Simulation summary

Compound & Symmetry & System & Functional & Remark & Result & measured \\
\hline
Ti2Zn2Al & Cmmm, no. 65 & - & r²SCAN & - & volumetric mass density 5.46 g/cm^3; energy relative to competing phases 21 meV/atom; cohesion energy 3.51 eV atom⁻¹; Fermi-level density of states 0.46 per eV per atom & - \\
Sc4In2O9 & P-3c1, no. 165 & - & r2SCANh & - & volume 12.0 Å3/atom & - \\
Ca6ZrO8 & Fm-3m, no. 225 & - & harmonic phonons in HSE06 (as a correction to r2SCAN's) & - & average phonon frequency (HSE06) 309 cm-1; vibrational zero-point energy (ZPE) with the HSE06 hybrid functional 57.4 meV/atom; ω_min of primitive-cell-doubling phonons (HSE06, negative if imaginary) 97.5 cm-1; phonon ω_max (HSE06) 622 cm-1 & - \\
ruarsite (RuAsS) & P21/c & - & G0W0@r2SCAN & - & onset of fast impact ionization (II) by conduction electrons in one-shot GW 3.64 eV; computed G0W0 band gap used for the impact ionization rates 1.34 eV; onset energy of fast impact ionization for holes (G0W0) 3.0 eV; hot-electron lifetime 15 eV above the conduction band edge (G0W0) 0.61 fs & optical gap = 1.2 eV (arsenopyrite type, 298 K, approximate, diffuse reflectance) \\
MgZr4N5 & I4/m, no. 87 & - & r2SCAN, for the best-conducting or the mean polarisation & - & energy of the lowest-lying plasmon mode for the most conducting or the mean polarization 2.78 eV & - \\
Ga5As3S3 & Pmm2, no. 25 & - & r2SCAN+rVV10 & - & r2SCAN-BTE phonon thermal conductivity at 300 K, maximised over all directions 19.82 W m-1 K-1 & - \\
Si2Te & R-3m & - & vdW-DF-cx & - & net magnetization 0.00 Bohr magnetons per atom & - \\
Mg5Pd6Ag4Si16 & F-43m, no. 216 & - & r²SCAN & - & volume 16.5 Å3/atom & - \\
PaMg2Rh3 & Cmmm, no. 65 & - & r2SCAN, for the best-conducting or the mean polarisation & above a zero of ε1 at 0.65 eV that is too damped to count & energy of the lowest-lying plasmon mode for the most conducting or the mean polarization 12.59 eV & - \\
ordered Hg0.5Cd0.5Te & P-4m2, no. 115 & - & r²SCAN & - & e-ph coupling parameter for 0.05 doped holes per atom using the r²SCAN functional 0.157; logarithmic average frequency of the Eliashberg function α²F(ω) from r2SCAN with 0.05 doped holes per atom 4.8 meV; anisotropic T_c at a doping of 0.05 holes per atom (r2SCAN) 0.0 K; superconducting T_c at 0.05 holes/atom (r2SCAN) 0.0 K & - \\
Nd2O3 & R-3c, no. 167 & - & HSE06 & - & formation energy -3.41 eV atom⁻¹ & Nd2O3 (hexagonal, P-3m1): formation enthalpy = -432.1 kcal/mol (298 K) \\
Na4CdO3 & Cc, no. 9 & - & r²SCAN & - & net magnetization 0.00 Bohr magnetons per atom & - \\
Zr4Zn2O & C2/m, no. 12 & - & r²SCAN & - & lowest principal value of ρ_e-ph at 300 K from the r2SCAN functional 49.43 uOhm cm & - \\
L12-ordered AgAu3 & - & - & G0W0@r2SCAN & - & excited-electron lifetime at 2 eV from one-shot GW 16.4 fs; inelastic mean free path of electrons at 2 eV from one-shot GW 25.2 nm; inelastic mean free path of electrons at 5 eV from one-shot GW 4.6 nm; G0W0 quasiparticle lifetime of holes 2 eV below the Fermi level 29.3 fs; G0W0 hole inelastic mean free path at 2 eV 12.3 nm & - \\
CuBSeS & Cc, no. 9 & - & r2SCANh & - & formation energy -0.35 eV atom⁻¹ & - \\
Ag2BeSiTe4 & I-4 & (101) surface & r²SCAN & - & surface energy per unit area 0.31 J/m2 & - \\
Ti3Au & Cmcm, no. 63 & no spin & r²SCAN & - & computed bandgap 0.00 eV & Ti3Au (A15, Pm-3n): band gap = 0 eV (a metal, no gap) \\
K2Au7Cd12 & P-6, no. 174 & - & r²SCAN & - & formation energy -0.24 eV atom⁻¹ & - \\
BiRhS & P2_13, no. 198 & - & r²SCAN & - & r2SCAN high-frequency relative permittivity 24.58 & - \\
C4H6N10 & P2_1/c, no. 14 & - & HSE06 & - & computed bandgap 5.35 eV & - \\
Cu2BeSnSe4 & I-4 & - & r²SCAN & - & volumetric mass density 5.50 g/cm^3; energy relative to competing phases 18 meV/atom; cohesion energy 3.60 eV atom⁻¹ & - \\
NiTe2O5 & Pnma, no. 62 & - & r2SCAN+U with independent particles and r2SCAN+U's gap, at 589 nm & - & birefringence Δn at 589 nm for a photon energy below the direct gap 0.176; sub-direct-gap refractive index n(589 nm) 2.33 & - \\
o-YMnO3 & - & - & Boltzmann equation in r2SCAN & - & off-diagonal share of the lattice thermal conductivity at 300 K from r2SCAN Boltzmann transport 8.44 %; mean ratio of phonon line width to phonon frequency at 300 K (DFT-BTE, r2SCAN) 1.91 % & - \\
CrTa3S6 & P6_322, no. 182 & - & r2SCAN+rVV10 & - & volumetric mass density 7.56 g/cm^3; energy relative to competing phases -29 meV/atom; cohesion energy 6.01 eV atom⁻¹; Fermi-level density of states 0.15 per eV per atom & - \\